First-principles data

Within DFT (PBEsol), YScAl3N5 (Cm, monoclinic) (remark: doubtful: the cell and its end members may not have kept one structure) is found to have a ΔH_mix relative to YSc4N5 (I4/m) and YAl4N5 (I4/m) of 46.83 meV/atom.